Calculated properties

According to r2SCAN+rVV10 shifted to the HSE06 gap, silver fluorosulfonate (C2/m, No. 12) has a static index of refraction (electronic only) of 1.64, an electronic part of the relative permittivity (εel) of 2.68, a n at 589 nm of 1.65, a long-wavelength birefringence of 0.057, a double refraction for 589 nm light of 0.059 and an Abbe value of 67.

At the r2SCAN shifted to the HSE06 gap level, CuZn2Ta2O8 (C2/c, No. 15) shows a photon energy at which the direct absorption coefficient reaches 1 μm⁻¹ of 3.41 eV, a theoretical energy difference ΔE (absorption onset minus band gap) of 0.03 eV, a photon energy at which the direct absorption coefficient reaches 10 μm⁻¹ of 4.82 eV, an α at 589 nm (direct transitions only) of 0.00 per μm and an ideal solar cell efficiency for a 0.5 μm thick absorber with direct absorption only of 1.3 %.

According to r2SCAN shifted to the HSE06 gap, Ac2ReO5 (I4/m, No. 87) has a refractive index at 589 nm (E ⊥ c) of 2.31 and a refractive index nc at 589 nm of 2.47.

At the r2SCAN+rVV10 shifted to the HSE06 gap level, Cs2MoSe4 (Pnma) shows a static index of refraction (electronic only) of 2.45, an electronic part of the relative permittivity (εel) of 6.01, a n at 589 nm of 3.34, a long-wavelength birefringence of 0.044, a double refraction for 589 nm light of 0.184 and a photon energy at which the direct absorption coefficient reaches 1 μm⁻¹ of 1.99 eV.